DFT-HSE06 gives bismuth on the lead site in tetragonal lead titanium oxide (with the pure elements as reservoirs) (remark: not checked against measurements) an energy of defect formation with the Fermi level at the gap centre of 0.12 eV, a defect charge state q (EF at midgap) of 1 e, a formation energy at the VBM for charge state +1 of -1.46 eV and a formation energy at the VBM for charge state 0 of 1.30 eV.

DFT-HSE06 gives B on Hf's site in 1T-HfS2 (space group P-3m1) (with the pure elements as reservoirs) (remark: a hybrid suits this metal reservoir poorly; not checked against measurements) an energy of defect formation with the Fermi level at the gap centre of 5.96 eV, a defect charge state q (EF at midgap) of -1 e, a formation energy at the VBM for charge state +1 of 5.68 eV and a formation energy at the VBM for charge state -1 of 6.88 eV.